DFT results

According to a learned potential, on slabs that it relaxed and DFT didn't, RhSi (space group Pnma) has a mean surface energy of the equilibrium shape, from slabs that a learned potential relaxed and DFT didn't of 2.30 J/m², a share of the equilibrium shape on its main form of face, from slabs that a learned potential relaxed and DFT didn't of 32 %, a flatness of the equilibrium shape, from slabs that a learned potential relaxed and DFT didn't of 1.25, an elongation of the equilibrium shape, from slabs that a learned potential relaxed and DFT didn't of 1.02 and a sphericity of the equilibrium shape, from slabs that a learned potential relaxed and DFT didn't of 0.94.
According to a learned potential, on slabs that it relaxed and DFT didn't, EuSiF6 (space group R-3m) has a mean surface energy of the equilibrium shape, from slabs that a learned potential relaxed and DFT didn't of 0.45 J/m², a share of the equilibrium shape on its main form of face, from slabs that a learned potential relaxed and DFT didn't of 73 %, a flatness of the equilibrium shape, from slabs that a learned potential relaxed and DFT didn't of 1, an elongation of the equilibrium shape, from slabs that a learned potential relaxed and DFT didn't of 1.74 and a sphericity of the equilibrium shape, from slabs that a learned potential relaxed and DFT didn't of 0.87.